We ran HSE06 on r2SCAN geometries on an O atom (bonded to 2 In, 1 Ga and 1 Zn; 2.54 Å from the defect) at an O vacancy holding one H (charge -1; as H on metal; the missing O was bonded to 1 In, 1 Ga and 2 Zn; nearest metals Zn at 1.6 Å, In at 2.0 Å, In at 2.2 Å, Zn at 2.3 Å and Ga at 3.0 Å) in amorphous indium gallium zinc oxide with an atomic ratio of In:Ga:Zn = 4:2:3 (remark: such values missed their lab check; a learned potential made the glass; it may ionize in a larger cell; metals trap two of the electrons, and in HSE06 such forms are almost never as stable as charge +1) and found that its ¹⁷O quadrupole coupling constant (C_Q) is 2.62 MHz. We ran LAK on r2SCAN geometries on an O atom (bonded to 2 In and 1 Zn; 3.59 Å from the defect) at an O vacancy holding one H (charge +1; as H on metal; the missing O was bonded to 1 In and 2 Zn; nearest metals In at 1.9 Å, Zn at 2.2 Å, Zn at 2.3 Å, Zn at 3.3 Å and In at 4.1 Å) in underdense amorphous InGaZnO4 of density 5.24 g/cm³ (remark: such values missed their lab check; a learned potential made the glass; includes a lasting rearrangement of the glass) and found that its ¹⁷O quadrupole coupling constant (C_Q) is 2.26 MHz. When gaseous Pt(PF3)2 (name: bis(trifluorophosphine)platinum) is calculated with ωB97M-V//ωB97X-D3(BJ), the phosphorus 3p content of the orbital containing the added electron in the relaxed negative ion is 42 %, the platinum 6s content of the orbital containing the added electron in the relaxed negative ion is 18 %, the fluorine 2p content of the orbital containing the added electron in the relaxed negative ion is 7 %, the phosphorus 3s content of the orbital containing the added electron in the relaxed negative ion is 4 %, the added-electron orbital character not attributable to occupied free-atom shells (geometry-optimized anion) is 25 % and the r_rms of the extra electron's orbital in the relaxed anion is 2.4 angstrom. When dissociation of adsorbed CO into adsorbed C and O atoms on the Al/Ni-terminated NiAl(110) surface is calculated with harmonic transition-state theory on r2SCAN+rVV10//rev-vdW-DF2 (remark: the same calculation in rev-vdW-DF2 missed its lab check on barriers), the decadic logarithm of the forward rate coefficient in s⁻¹ at 200 °C is -4.5, the decadic logarithm of the forward rate coefficient in s⁻¹ at 300 °C is -1.7, the decadic logarithm of the forward rate coefficient in s⁻¹ at 400 °C is 0.3, the log10 kb (s⁻¹ per site, unit coverages) at 300 °C is -3.7 and the log10 of the fraction of gas-phase collisions with the surface that lead to reaction at 300 °C is -5.0. We ran CCSD(T)//PBE0-D3(BJ) on the gas-phase reaction [AlH2(NEtMe)]2 → 2 AlH2(NEtMe) (remark: not checked against measurements) and found that its dissociation enthalpy at 298 K is 231.1 kJ/mol. When GeH4/α-cristobalite SiO2(101), surface groups: 2.4 OSiMe3 nm⁻² + 2.4 OH nm⁻² (0.61 intact molecules per nm²) is calculated with r2SCAN+rVV10 (remark: one of several forms of this termination), the surface distortion energy is 0.02 eV, the molecular deformation energy on adsorption is 0.00 eV, the interaction energy between the distorted adsorbate and distorted surface is -0.30 eV, the change in nonlocal dispersion energy on adsorption is -0.23 eV, the ΔE_ZPE on adsorption is 0.05 eV and the highest harmonic ν̃ of the adsorbate is 2194 cm^-1. We ran transition-state theory on HSE06-D3(BJ)//r2SCAN+rVV10 on the reaction GeH2(g) + Cl* → GeH2Cl* (insertion in a surface bond) at a surface Si atom that is rebonded to a step on Si(001)-(2×1):Cl with rebonded SB steps (slab model with a 4.73 nm² lateral cell) (remark: not checked against measurements) and found that its log rate (base 10, s⁻¹ per free site) with the gas at 1 Torr as the initial state, at 400 °C is 2.1, its log rate (base 10, s⁻¹ per free site) with the gas at 1 Torr as the initial state, at 600 °C is 2.2, its log rate (base 10, s⁻¹ per free site) with the gas at 1 Torr as the initial state, at 800 °C is 2.2, its log rate (base 10, s⁻¹ per free site) with the gas at 1 Torr as the initial state, at 1000 °C is 2.3, its log10 of the surface reaction rate constant in s⁻¹, starting from the adsorbed state, at 400 °C is 3.9 and its log10 of the surface reaction rate constant in s⁻¹, starting from the adsorbed state, at 600 °C is 6.1. When aqueous-phase scission of the germanium–silicon bond in Ge(OH)3-SiH3 (a molecular model for SiGe) by the F⁻ ion (3 additional explicit water molecules, 1 M etchant, associative mechanism) is calculated with ωB97M-V/C-PCM//B3LYP-D4 (remark: this method missed its lab check; ωB97M-V's barriers for Ge and SiGe are far above those from measured etch rates), the overall free-energy barrier ΔG‡ (25 °C, largest climb from the reactants or any earlier minimum) is 125.6 kJ/mol and the log10 of the Eyring rate constant per bond (s⁻¹) at 25 °C and 1 M etchant is -9.2. We ran HSE06 on r2SCAN geometries on an O atom (bonded to 1 In and 3 Ga; 3.04 Å from the defect) at an O vacancy holding one H (charge -1; as H on metal; the missing O was bonded to 1 In and 3 Ga; nearest metals In at 2.0 Å, Ga at 2.1 Å, Ga at 2.2 Å, Ga at 2.4 Å and Ga at 3.2 Å) in In-Ga-O in the amorphous phase (In:Ga at. ratio 1:2) (remark: such values missed their lab check; a learned potential made the glass; metals trap two of the electrons, and in HSE06 such forms are almost never as stable as charge +1; the sign means little, as η is near 1) and found that its ¹⁷O quadrupole coupling constant (C_Q) is -1.90 MHz. When the reaction HfCp(NMe2)3 → Hf(C5H5)(NMe2)2* + NMe2* (HfCp(NMe2)3 = (cyclopentadienyl)tris(dimethylamido)hafnium) on W(110) with a (2×1) array of threefold-coordinated O adatoms at a coverage of 0.5 ML (1.13 nm² of surface per supercell) is calculated with r2SCAN+rVV10 (remark: not checked against measurements), the ΔE_rxn (separated reactants → adsorbed products) is -2.56 eV. When the bond-breaking step that turns adsorbed CH2CH into adsorbed C2H2 plus hydrogen adatom on Co/Si-terminated CoSi(100) is calculated with harmonic transition-state theory on RPBE//rev-vdW-DF2, the decadic logarithm of the forward rate coefficient in s⁻¹ at 200 °C is -2.6, the decadic logarithm of the forward rate coefficient in s⁻¹ at 300 °C is 0.2, the decadic logarithm of the forward rate coefficient in s⁻¹ at 400 °C is 2.1 and the log10 kb (s⁻¹ per site, unit coverages) at 300 °C is 7.6. When wurtzite ZnO with Mg on 50% of the cation sites ((0001) film at -2% biaxial strain, one quasi-random Zn24Mg24O48 cell, uniform polarization reversal through the layered hexagonal structure) is calculated with r2SCAN meta-GGA, the switched charge density along c divided by two (Ps) is 89.4 μC/cm2. We ran optB88-vdW//rev-vdW-DF2 on SiI3OH adsorbed on Mo/Si-terminated tetragonal MoSi2(110) (remark: the same calculation in rev-vdW-DF2 missed its lab check) and found that its E_ads (negative if bound) is -3.03 eV and its formation energy with H2O(g), SiH4(g), HI(g) and H2(g) as reference species is -5.93 eV. When Sn on In's site next to a vacancy of In in bixbyite In2O3 (Ia-3) (charge -2, on the In site with 6 O at 2.18 Å and the In site with 6 O at 2.13 to 2.23 Å, atom: Sn with 6 O at 2.01 to 2.20 Å, part of the defect) is calculated with r2SCAN meta-GGA, the ground-state q_Bader(Sn) is 2.48 e. When an O vacancy (charge +1; the missing O was bonded to 1 Ga and 2 Zn; nearest metals Ga at 1.8 Å, Zn at 2.0 Å, Zn at 2.2 Å, In at 2.9 Å and Ga at 3.4 Å) in amorphous In-Ga-Zn oxide (In:Ga:Zn = 5:1:3) is calculated with HSE06 hybrid DFT (remark: not checked against measurements; a learned potential made the glass), the energy with respect to the mean of the two adjacent charge states (positive means this state is never stable) is 0.95 eV. We ran r2SCAN-D4//ωB97X-D3(BJ) on the gas-phase dissociative electron attachment e⁻ + iPrCpH → C8H11⁻ (SMILES C[C](C)C1=CC=CC1) + H (parent molecule: 1-isopropylcyclopentadiene) (remark: not checked against measurements) and found that its thermochemical reaction threshold ΔE(0 K) is 2.58 eV. We ran HSE06 hybrid DFT on Re on the Mo site (Re_Mo) in 2H-molybdenum ditelluride and found that its ZPL for capture of a valence-band hole (initial charge state 0) is 0.74 eV, its Franck–Condon relaxation energy on hole trapping by the 0 charge state is 0.24 eV, its mean energy of the phonons coupled to hole capture by a centre of charge 0 is 15 meV, its S (Huang–Rhys, lower bound) for h⁺ capture at q = 0 is 15.3, its crossing-point barrier for nonradiative multiphonon hole capture by the center in charge state 0 is 0.27 eV and its PL peak position for radiative hole capture by the 0 charge state is 0.50 eV. We ran optB86b-vdW on r2SCAN geometries on Co on Zr's site in ZrB2 (P6/mmm) (remark: not checked against measurements; may not be converged with the cell's size) and found that its solution energy of Co relative to bulk Co and bulk Zr is 4.73 eV. We ran DFT (PBEsol) on a single Mo adatom on one layer of pseudomorphic Pd on Ru(0001) (remark: not checked against measurements; functionals disagree on its spin; the added element's arrangement is assumed) and found that its lowest-barrier direction's hop activation energy is 0.130 eV. When an In atom (with a share of the trapped electrons; neighbours O at 2.06, 2.20, 2.25 and 2.38 Å; nearest metal In at 2.92 Å; 1.62 Å from the defect) at an O vacancy holding one H (charge -1; as H on metal; the missing O was bonded to 3 In and 1 Ga; nearest metals In at 1.6 Å, In at 1.7 Å, In at 2.5 Å, In at 3.3 Å and In at 3.4 Å) in amorphous indium gallium zinc oxide with an atomic ratio of In:Ga:Zn = 4:1:1 is calculated with HSE06 on r2SCAN geometries (remark: such values missed their lab check, which had only other elements; a learned potential made the glass; it may ionize in a larger cell; metals trap two of the electrons, and in HSE06 such forms are almost never as stable as charge +1), the ¹¹⁵In NQCC (C_Q) is -285 MHz and the asymmetry parameter of the nuclear quadrupole interaction is 0.36. When 2H-WSe2:V (P63/mmc, [V] = 5.0×10²⁰ cm⁻³, 3.12% of W sites) (bulk layered structure, periodically repeated neutral impurities, r2SCAN+rVV10 lattice of the pure host, spin-orbit coupling not included) is calculated with LAK on r2SCAN+rVV10 geometries (remark: not checked against measurements), the average energy of the resonant V d level in the conduction band (VBM = 0) is 1.86 eV, the V d-band minimum in the conduction band (relative to EV) is 1.61 eV, the high-energy edge of the vanadium d level in the conduction band, measured from the top of the valence band is 2.02 eV, the occupancy of the V d level in the conduction band is 0.0 % and the V contribution to the V d-derived level in the conduction band is 31 %. When the gas-phase abstraction Ni(tmeda)Cl2 + H → Ni(tmeda)Cl + HCl (tmeda: tetramethylethylenediamine) is calculated with ωB97X-D3(BJ), the ΔS‡ (298 K, 1 bar, doublet path, vs. separated reactants) is -101.6 J/(mol K) and the ZPE correction to the doublet barrier height measured from the isolated reactants is 11.6 kJ/mol. We ran r2SCAN+rVV10 on the reaction Si-O + H2O → Si-OH + H-O of one molecule with one Si-O bond in non-crystalline Si2N2O (scission of a representative 1.64 Å bond, with 1 O and 3 N around the attacked silicon and 2 Si subtending 128° at the leaving oxygen) (remark: a learned potential made the glass) and found that its theoretical HOMO–LUMO gap at Γ of the initial molecule-free cell is 3.60 eV and its theoretical supercell band gap at Γ with the unreacted molecule nearby is 3.60 eV. We ran DFT-LDA on Ca-Ta co-doped h-BN-like AlN (33.3% Ca, 16.7% Ta of cation sites), constrained to be planar (zero pressure, one Al24Ca16Ta8N48 SQS) (remark: not checked against measurements) and found that its unit-cell edge length a is 3.606 angstrom and its c-axis length is 4.323 angstrom. When an O atom (of a hydroxyl; neighbours Zn at 1.98 Å (which has 4 O), In at 2.28 Å (5 O); H at 0.987 Å; 0.99 Å from the defect) at interstitial H (charge +1; as a hydroxyl; nearest metals Zn at 2.3 Å, In at 2.7 Å, Zn at 2.7 Å, Zn at 2.8 Å and In at 2.8 Å) in In-Zn-O in the amorphous phase (In:Zn at. ratio 1:3) is calculated with r2SCAN with a full core hole (remark: such values missed their lab check; a learned potential made the glass), the O K-edge absorption onset shift relative to the same atom without the defect is 1.60 eV and the O K-edge absorption centroid shift relative to the same atom without the defect is 0.77 eV. When MoO2Cl2 adsorbed on a full inhibitor layer of benzotriazole (bound by benzotriazole + NH2* → C6H4N3* + NH3; 3.4 per nm²) on amorphous Si3N4 with 4.3 NH2 and 4.3 NH per nm² (1.16 nm² cell) is calculated with ωB97M-V//r2SCAN+rVV10 (remark: not checked against measurements; one patch of a glass that a learned potential made; the slab has a lower form), the non-dissociative adsorption energy (negative if bound) is -0.88 eV. When Se on As's site in cubic BAs (F-43m) (charge +1, no free-carrier scattering, 1e20 defects/cm³) is calculated with PBEsol (partly with r2SCAN force constants) + T-matrix and Boltzmann transport (remark: the same calculation in r2SCAN missed its lab check on dopants that give free carriers), the ⟨τph-def⁻¹⟩ at 1.5 THz (IFC perturbation only) is 0.0065 ns⁻¹, the ⟨τph-def⁻¹⟩ at 2 THz (IFC perturbation only) is 0.020 ns⁻¹, the ⟨τph-def⁻¹⟩ at 3 THz (IFC perturbation only) is 0.10 ns⁻¹, the ⟨τph-def⁻¹⟩ at 4 THz (IFC perturbation only) is 0.62 ns⁻¹, the ⟨τph-def⁻¹⟩ at 6 THz (IFC perturbation only) is 1.6 ns⁻¹ and the ⟨τph-def⁻¹⟩ at 8 THz (IFC perturbation only) is 7.5 ns⁻¹. We ran r2SCAN meta-GGA on a Zn atom (neighbours O at 1.89, 1.93 and 2.03 Å; H at 1.66 Å; nearest metal Zn at 2.90 Å; 1.66 Å from the defect) at interstitial H (charge 0; as H on metal; nearest metals Zn at 1.7 Å, Zn at 1.8 Å, Zn at 2.5 Å, Zn at 3.1 Å and In at 3.3 Å) in In-Zn-O in the amorphous phase (In:Zn at. ratio 1:2) (remark: a learned potential made the glass; the structure isn't a minimum in HSE06; the isotropic part lacks core polarization; this form is never the stable one in HSE06) and found that its isotropic value of the ⁶⁷Zn hyperfine A tensor is -7.3 MHz, its ⁶⁷Zn hyperfine tensor eigenvalue closest to zero is 4.6 MHz, its ⁶⁷Zn hyperfine tensor eigenvalue of second-largest magnitude is -9.2 MHz and its principal ⁶⁷Zn HFCC (largest in magnitude) is -17.2 MHz. When F at the Ir(111)/α-Al2O3(0001) coincidence interface with Al-terminated α-Al2O3 (most favorable segregation site, 1 solute per 0.77 nm², supercell with 3:1 surface cells, rotation angle 30°, in-plane strains in Al2O3 of -1.1% and -1.1%) is calculated with r2SCAN meta-GGA (remark: an idealized interface, with no sites tried inside the Al2O3), the closest F-Al separation at the solute atom is 1.80 angstrom, the closest F-Ir separation at the solute atom is 2.23 angstrom, the closest F-O separation at the solute atom is 2.36 angstrom, the Bader charge of the F solute is -0.80 e and the Voronoi cell volume of the F solute is 14.2 Å³. We ran r2SCAN meta-GGA on interstitial O atom at the (101) twin interface of TiSi2 (C54) (most stable site, one solute atom per 0.80 nm², with a the shortest axis and c the longest) and found that its closest O-Si separation at the solute atom is 1.66 angstrom, its closest O-Ti separation at the solute atom is 2.16 angstrom, its Bader charge of the O solute is -1.75 e and its Voronoi cell volume of the O solute is 9.7 Å³. When Br in place of one Al atom 4.7 Å below the Al-terminated θ-CuAl2(001) surface is calculated with rev-vdW-DF2 (remark: this method missed its lab check on pure metals), the substitutional formation energy E_f (μ_Br from gaseous HBr minus 1/2 H2, μ_Al from bulk solid Al) is 1.80 eV. When a 5-layer stack of BN in Ab Ca Ab Ba Ab stacking (anion positions in capital letters, lowest atomic plane first) is calculated with r2SCAN+rVV10 (remark: not checked against measurements), the theoretical bandgap is 4.8 eV.